compound & space group & case & theory & remark & result \\
\hline
Ba3(VO)2(PO4)4 & P-1 & interstitial O & DD-RSH-CAM & - & double donor level (+2/+1) above E_v 1.36 eV; double donor level (+2/+1) below E_c 3.95 eV; donor level (+1/0) above E_v 2.80 eV; donor ionization energy (+1/0) 2.51 eV; transition level (0/-2) above E_v 3.74 eV; transition level (0/-2) below E_c 1.57 eV \\
LiTaO3 (lithium tantalum oxide) & Pnma & Li-on-Ta antisite & r2SCAN with HSE06 band edges & further charges may be stable & acceptor ionization energy (0/-1) 1.36 eV; acceptor level (0/-1) below E_c 2.88 eV; transition level (-1/-4) above E_v 1.61 eV; transition level (-1/-4) below E_c 2.63 eV \\
wurtzite GaN & P63mc & Mn on Ga's site next to interstitial Li & HSE06 hybrid DFT & shallow levels aren't counted & highest stable charge state q_max 2 e; most negative stable charge state 0 e \\
monoclinic Ga2O3 & - & S-on-O substitution complexed with a vacant O site & r2SCAN meta-GGA & S_O–v_O(+6) may not be converged; the host may rearrange around S_O–v_O(+6) & transition level (+6/+4) above E_v -0.53 eV \\